Computed values

clean (110) surface of molybdenum, surface Mo atom (bonded to H and 10 Mo, and to Si of the adsorbate; level with the adsorbate-free surface's top heavy atom; one of 4 alike) beside intact adsorbed Si2H6, coverage 0.89 per nm²; r²SCAN ΔSCF on r²SCAN+rVV10 geometries (remark: its lab check passed, but had no case like this; partly dissociated, with a bond stretched by over 18%; at best metastable, as a reacted form is lower); Mo 3d5/2 core-level binding energy (CLBE, Fermi-level reference, aligned to one measured peak) 227.63 eV; Mo 3d5/2 BE shift from the substrate signal -0.26 eV; initial-state contribution to the Mo 3d5/2 core-level shift relative to the substrate peak -0.18 eV; core-hole screening contribution to the Mo 3d5/2 BE shift relative to the substrate signal -0.08 eV